DFT results

* europium zinc antimonide EuZn2Sb2 (space group No. 164): r2SCAN+rVV10 europium 5d density of states at the Fermi energy per eV per europium atom 0.090, europium 4f density of states at the Fermi energy per eV per europium atom 0.25, zinc 3d density of states at the Fermi energy per eV per zinc atom 0.002, antimony 5s density of states at the Fermi energy per eV per antimony atom 0.007, antimony 5p density of states at the Fermi energy per eV per antimony atom 0.063
* La3Zn4In7 (space group C2/m): r2SCAN lanthanum 5d density of states at the Fermi energy per eV per lanthanum atom 0.79, lanthanum 4f density of states at the Fermi energy per eV per lanthanum atom 0.10, zinc 3d density of states at the Fermi energy per eV per zinc atom 0.010, indium 5s density of states at the Fermi energy per eV per indium atom 0.060, indium 5p density of states at the Fermi energy per eV per indium atom 0.26
* intermetallic Ba2Zn2In (space group No. 12): r2SCAN barium 5d density of states at the Fermi energy per eV per barium atom 0.93, zinc 3d density of states at the Fermi energy per eV per zinc atom 0.008, indium 5s density of states at the Fermi energy per eV per indium atom 0.033, indium 5p density of states at the Fermi energy per eV per indium atom 1.02
* hafnium niobium gallium carbide Hf4Nb2Ga3C3 (space group No. 15): r2SCAN hafnium 5d density of states at the Fermi energy per eV per hafnium atom 0.49, niobium 4d density of states at the Fermi energy per eV per niobium atom 0.67, gallium 4s density of states at the Fermi energy per eV per gallium atom 0.014, gallium 4p density of states at the Fermi energy per eV per gallium atom 0.14, carbon 2p density of states at the Fermi energy per eV per carbon atom 0.040